Simulation summary

Within HSE06 ΔSCF, a Ge atom (bonded to 3 Ge at 2.48 to 2.50 Å; 0.0 Å from the defect's centre; 0.5 Å into the Ge from the interface) at a Ge dangling bond (backed by three Ge) (charge -1; 0.5 Å into the Ge from the interface) in a stack of Ge(110) with an overlayer of GeO<sub>2</sub> (remark: atoms' shifts narrowly missed their lab check; one small model of the interface) is found to have a ΔBE(Ge 2p) vs. the interior mean of defect-free Ge of -1.15 eV.

The Ge-N pair (Ge<sub>La</sub>–N<sub>O</sub>) in hexagonal La<sub>2</sub>O<sub>3</sub> (charge +2, on the O site with 4 La at 2.37 to 2.45 Å, atom: Ge with 3 O at 1.79 to 1.81 Å and 1 N at 1.86 Å, part of the defect) was studied in r²SCAN ΔSCF (remark: such values missed their lab check), where its Ge 2p core-level binding energy shift relative to substitutional Ge on the La site in charge state +1 equals -0.22 eV, its Ge 2p BE shift due to initial-state effects, relative to the Ge-on-La defect at q = +1 equals -0.01 eV and its final-state component of the Ge 2p CLS (vs. Ge_La with q = +1) equals -0.21 eV.

Within HSE06 ΔSCF, a Ge atom (bonded to 1 Si at 2.40 Å and 2 Ge at 2.44 to 2.58 Å; 2.1 Å from the defect's centre; 6.4 Å into the Si0.5Ge0.5 from the interface) at a Si vacancy (charge 0; 4.9 Å into the Si0.5Ge0.5 from the interface) in a stack of pseudomorphic Si<sub>0.5</sub>Ge<sub>0.5</sub> layer on the Si(001) substrate (remark: atoms' shifts narrowly missed their lab check; one small model of the interface) is found to have a ΔE<sub>B</sub>(Ge 2p) relative to the same atom in the defect-free system of -0.07 eV.